Task: estimate the r2SCAN result for AlAuTa4C2 (P-6m2, no. 187).
Answer: NN Ta–C separation 2.16 Å, NN Ta–Al separation 2.86 Å and NN Ta–Au separation 2.88 Å

Task: estimate the r2SCAN result for Mg2CdO2(SO4) (P-1).
Answer: Cd 4d orbital occupancy per atom 10, occupied Cd 4d band centre relative to the VBM -6.17 eV, S 3p orbital occupancy per atom 1.2, occupied S 3p band centre relative to the VBM -7.54 eV, O 2p orbital occupancy per atom 5.1 and occupied O 2p band centre relative to the VBM -3.18 eV

Task: estimate the r2SCAN result for Zr3O3N2 (Cmc21, no. 36).
Answer: mean Bader charge on zirconium atoms 2.53 e, mean Bader charge on oxygen atoms -1.38 e and mean Bader charge on nitrogen atoms -1.72 e

Task: estimate the r2SCAN+rVV10 shifted to the HSE06 gap result for Rb2PbCl6 (Fm-3m).
Answer: direct absorption coefficient at 589 nm 0.00 per μm and maximum theoretical PV efficiency for a 0.5-micrometer-thick absorber (direct absorption only) 7.3 %

Q: What does r2SCAN+rVV10 give for CaNaRb2Br5 (Cmc21, no. 36)?
A: The E(VB) − E(VB−1) is 0.00 eV.

Q: What does r2SCAN give for Y3GeS2 (P-3m1, no. 164)?
A: The NN Y–S separation is 2.79 Å and the NN Y–Ge separation is 2.82 Å.

Task: estimate the r2SCAN+rVV10 result for BiAu2Ca2 (Cmmm, no. 65).
Answer: real part of the dielectric function at 633 nm 1.9 and imaginary part of the dielectric function at 633 nm 11

Task: estimate the r2SCAN+rVV10 result for Sb3AsSe6 (P21/m, no. 11).
Answer: effective electron mass in the b direction 0.14 m₀, conduction-band effective mass at 5° from [101] 0.35 m₀ and conduction-band effective mass at 2° from [10−1] 2.1 m₀